DFT results

r²SCAN+rVV10 predicts that Im-3m niobium (110) on top of Fm-3m cobalt disilicide (111) has an ideal work of separation of 4.13 J/m², a shortest film–substrate distance of 2.46 Å and a contact potential difference Φ(Nb) − Φ(CoSi2) of -0.532 eV.
r²SCAN+rVV10 gives P2/c zinc tungstate (110) on top of P3_121 tellurium (10-10) an ideal work of separation of 0.307 J/m², a shortest film–substrate distance of 2.73 Å and an interfacial dipole shift of 1.01 eV.
r²SCAN+rVV10 gives R-3m CdCl2(0001) on R-3m Bi2Te3(0001) an ideal work of separation of 0.180 J/m², a shortest film–substrate distance of 3.67 Å and an interfacial dipole shift of -0.0108 eV.
r²SCAN+rVV10 predicts that Pm-3m strontium zirconate (100) on top of Fd-3m zinc gallate (100) has an ideal work of separation of 2.06 J/m², a shortest film–substrate distance of 1.88 Å and an interfacial dipole shift of -2.17 eV.
r²SCAN+rVV10 predicts that R-3m NaInSe2 (10-14) on top of Fd-3m germanium (100) has an ideal work of separation of 0.776 J/m², a shortest film–substrate distance of 2.59 Å and an interfacial dipole shift of -0.880 eV.
HSE06 + spin-orbit coupling gives the interface of germanium with Si0.34375Ge0.53125Sn0.125, (110) orientation, at the in-plane lattice constant of Si0.34375Ge0.53125Sn0.125 a CBM of Si0.34375Ge0.53125Sn0.125 relative to Ge of 0.0695 eV, a VBM of Ge relative to Si0.34375Ge0.53125Sn0.125 of 0.147 eV, a theoretical Eg(Ge) of 0.610 eV and a theoretical Eg(Si0.34375Ge0.53125Sn0.125) of 0.826 eV.
r²SCAN+rVV10 gives Fm-3m nickel (100) on top of I4/mmm K2HgO2 (001) (remark: this method failed a lab check: work of separation) an ideal work of separation of 0.392 J/m².
r²SCAN+rVV10 with HSE06 band edges gives I-42d copper gallium diselenide (110) covered by P4/nmm lanthanum oxyfluoride (100) a VBM of LaOF relative to CuGaSe2 of -2.84 eV and a CBM of LaOF relative to CuGaSe2 of 2.18 eV.
r²SCAN+rVV10 gives P6_3/mmc thulium (0001) on top of R-3m KSmS2 (0001) (remark: this method failed a lab check: work of separation) an ideal work of separation of 0.232 J/m².
r²SCAN+rVV10 with HSE06 band edges predicts that Fm-3m magnesium sulfide (100) covered by I4/mmm Ba4As2O (001), fit 2 has a VBM of Ba4As2O relative to MgS of 1.75 eV and a CBM of Ba4As2O relative to MgS of -0.951 eV.
r²SCAN+rVV10 gives the tungsten sulfoselenide/HfSSe vdW heterojunction an interlayer adhesion energy of 15.6 meV/Å², an interlayer separation of 3.46 Å and a dipole-induced potential step at the interface of -0.0165 eV.
r²SCAN+rVV10 gives I4/mmm TiGa3 (001) on top of I4/mmm barium orthostannate (001) (remark: this method failed a lab check: work of separation) an ideal work of separation of 0.839 J/m².